DFT results

Within MS1, intermetallic ScPtAuCu (Pmmm) (+2.25% biaxial strain in the (001) plane, other dimensions held) is found to have a calculated band gap of 0.00 eV.

Within QSGW, beta-silicon carbide is found to have a calculated band gap of 2.61 eV. As measured, SiC (F-43m) has a band gap of 2.2 eV (β (cubic, diamond-type)).

CaSnF6 (Fm-3m) was studied in vdW-DF-C09, where its calculated band gap equals 5.09 eV.

Within PBEsol, ZrB2C (R-3m) is found to have a calculated band gap of 0.00 eV.